Calculated properties

| Crystal | Symmetry | System | Theory | Result |
|---|---|---|---|---|
| ordered Al0.5Ga0.5N | P3m1 | 2/2 SL | HSE06+BSE | refractive index at 589 nm with excitons 2.287 |
| LiVCoAl | F-43m | - | r2SCAN | calculated smallest direct gap 0.996 eV |
| PbCd5Te6 | R3 | - | PBEsol | mean electron effective mass 0.12 m_e |
| WVS3Se | P3m1 | +0.5% isotropic strain within the (0001) plane | r2SCAN+D3(BJ) | lattice constant a 3.221 Å; lattice constant c 12.30 Å; density 6.158 g/cm³; mean distance to the nearest neighbour 2.405 Å; shortest distance from V to its first shell of neighbours 2.365 Å; longest distance from V to its first shell of neighbours 2.368 Å |